DFT results

r2SCAN+rVV10 run on NaP2Se6Y (space group P-1, No. 2) finished: nearest-neighbour P–Se distance = 2.16 Å, nearest-neighbour Y–Se distance = 2.90 Å, nearest-neighbour Na–Se distance = 2.95 Å
r²SCAN run on SrCoIO6 (space group P312) finished: formation energy relative to the convex hull = 0.0 meV per atom, atomization energy per atom = 4.17 eV per atom, crystallographic density D_x = 5.17 g/cm^3, heat of formation with spin-orbit effects included = -1.399 eV per atom
r²SCAN run on CoFe (space group Cmmm, No. 65) finished: mean Bader charge on iron atoms = 0.17 e, mean Bader charge on cobalt atoms = -0.17 e
r²SCAN run on GaSiY (space group Imma, No. 74) finished: bare Drude plasma energy = 3.60 eV, minimum unscreened ħω_p over polarizations = 2.84 eV, ħω of the lowest plasmon = 14.90 eV, plasmonic figure of merit −ε′/ε″ at 633 nm = 0.12, solar energy absorption of an opaque layer = 41 %, VLT (10 nm film) = 22 %